Q: What does PBE0-D3(BJ) on r²SCAN+rVV10 geometries give for the reaction Si-CH3 + H2S → Si-SH + CH4 of one molecule with one Si-CH3 bond in porous low-k organosilicate glass (SiCOH) with two methyl groups per three Si atoms (simulated as Si₂₇C₁₈O₄₅H₅₄) (at one 1.84 Å bond picked for a low product, with the attacked Si bonded to 3 O and 1 C, and the leaving C to 3 H and 1 Si at angles of 109°, 111° and 113° to the bond) (remark: barely checked against measurements; the glass is a bond-switching model; probably about 0.2 eV too low, to judge by coupled cluster on molecules)?
A: The E(TS) − E(free molecule) − E(empty glass) is 2.62 eV and the ΔE‡ relative to the molecule's lowest minimum beside the bond is 3.01 eV.

Q: What does r²SCAN give for a Si atom (bonded to 3 O at 1.61 to 1.71 Å and 1 Si at 2.46 Å; 1.5 Å from the defect's centre; 3.0 Å into the amorphous SiO2 from the electrode's outer plane) at an O vacancy (3.9 Å into the amorphous SiO2 from the electrode's outer plane) in a stack of TiN(001)/amorphous SiO₂/TiN(001) with an excess of 1.7 O atoms nm⁻² (remark: one small model of the interface)?
A: The net atomic charge of Si from Bader analysis of the ground state is 2.43 e and the increase in electron population on the core-hole atom from states within about 1 eV of the Fermi energy is 0.04.

Q: What does r²SCAN ΔSCF on HSE06 geometries give for an N atom (bonded to 3 Ga at 1.87 to 2.02 Å and 1 Al at 1.91 Å; 3.2 Å from the defect's centre; 1.0 Å into the Al0.25Ga0.75N from the interface at the Ga face (0001) of GaN) at an N vacancy (charge +3; 1.0 Å into the Al0.25Ga0.75N from the interface at the Ga face (0001) of GaN) in a stack of pseudomorphic Al0.25Ga0.75N on GaN(0001) (remark: atoms' shifts narrowly missed their lab check; one small model of the interface; the alloy is an ordered stand-in; includes this model's interface dipole)?
A: The N 1s CLS vs. the mean BE in the defect-free GaN interior is 1.25 eV.

Task: estimate the PBE0-D3(BJ)//ωB97X-D3(BJ) result for the gas-phase protolysis TaCl5 + CH3CH2OH → Ta(CH3CH2O)Cl4 + HCl (remark: the same calculation in ωB97M-V missed its lab check on transition metals' reaction enthalpies).
Answer: enthalpy of reaction at 298 K -33.4 kJ mol⁻¹

Task: estimate the HSE result for a carbon–phosphorus defect pair (C_O–P_Si) in alpha-quartz SiO₂ (space group P3₂21) (in its lowest form at each charge) (remark: not checked against measurements).
Answer: (0/+1) charge transition level above the VBM 3.24 eV, pressure coefficient of the (+1/0) transition level relative to the valence band maximum 0 meV/GPa and pressure derivative of the (+1/0) level depth below the conduction-band minimum 105 meV/GPa

Q: What does r²SCAN ΔSCF give for an added O atom (bonded to 5 Ti at 2.00 to 2.31 Å; in the electrode's outer plane) at O on N's site (in the electrode's outer plane) in a stack of TiN(001)/amorphous ZrO₂/TiN(001) with an excess of 5.2 O atoms nm⁻² (remark: atoms' shifts narrowly missed their lab check; one small model of the interface; the oxide's binding energies are probably too high)?
A: The O 1s BE (vs. E_F, calibrated to one measured line) is 530.44 eV.

Q: What does r²SCAN give for tungsten at the titanium position in tetragonal TiSrO₃ (net spin 0 μB at charge +2 and 1 μB at charge +1) (remark: one charge would lose its carrier to a band; depends on the cell's size; may include a distortion of the host itself; such values missed their lab check)?
A: The structural relaxation energy of the q = +2 state from the atomic positions of the q = +1 state is 0.37 eV, the Huang–Rhys factor in charge state +2, starting from the geometry of charge state +1 is 7.6, the effective phonon energy ħΩ in charge state +2, along the +2/+1 configuration coordinate is 13 meV, the structural relaxation energy of the q = +1 state from the atomic positions of the q = +2 state is 0.37 eV, the Huang–Rhys factor in charge state +1, starting from the geometry of charge state +2 is 10 and the effective phonon energy ħΩ in charge state +1, along the +2/+1 configuration coordinate is 8 meV.

Task: estimate the PW6B95-D3(BJ)//ωB97X-D3(BJ) (ωB97X-V for some structures) result for a gas-phase ligand-exchange intermediate (reactants NiCl₂ + AlI₃, products NiClI + AlClI₂) (triplet, with both the old and the new bonds) (remark: not checked against measurements).
Answer: enthalpy relative to the separated reactants at 298 K -180.2 kJ mol⁻¹

Q: What does HISS give for amorphous indium zinc oxide (In:Zn = 5:1 in atomic ratio) with interstitial oxygen (at a site where it rests at charge 0 as a peroxide ion, with O bonded to Zn at 1.95 Å, In at 2.36 Å, and O bonded to Zn at 2.12 Å, In at 2.15 Å) (remark: a learned potential made the glass; not checked against measurements, and a related check on crystals missed; one site in one model; includes a lasting rearrangement of the glass)?
A: The (-2/0) charge transition level below the CBM is 0.77 eV.

Q: What does r²SCAN-D4//ωB97X-D3(BJ) give for the gas-phase dissociative electron attachment e⁻ + CoCp(py) → Co(py)⁻ + Cp (py: pyridine) (remark: not checked against measurements; the double hybrid and the other functionals disagree; a ground state's spin is unsure)?
A: The 0 K thermochemical limit for the reaction is 2.91 eV.

Q: What does HSE06 on r²SCAN geometries give for an O atom (bonded to 2 In, 1 Ga and 1 Zn; 2.50 Å from the defect) at an O vacancy (charge +2; the missing O was bonded to 1 In, 1 Ga and 2 Zn; nearest metals Zn at 2.2 Å, Zn at 2.4 Å, Ga at 2.5 Å, In at 2.6 Å and Ga at 3.5 Å) in amorphous InGaZnO4 (remark: such values missed their lab check; a learned potential made the glass)?
A: The ¹⁷O quadrupolar coupling constant C_Q is 3.72 MHz.

Q: What does r²SCAN-D4/SMD//B3LYP-D4 give for the rupture of the Si–N linkage of Si(NH₂)(OH)₂-NHSiH₃, a molecular model of silicon nitride, by F⁻ together with NH₄⁺ in aqueous medium (3 further explicit waters, etchant at 1 mol/L, its parts already together, an alternative to the lowest path found, associative path) (remark: this method missed its lab check; ωB97M-V's Si-N barriers are far below those from measured etch rates)?
A: The Gibbs free energy of activation ΔG‡ at 25 °C for the greatest climb from the reactants or any previously reached minimum is 61.1 kJ mol⁻¹.